{"formula": "MgCd3Si4P8", "sg": "P-4", "xc": "HSEsol", "formation energy [eV/atom]": -0.32}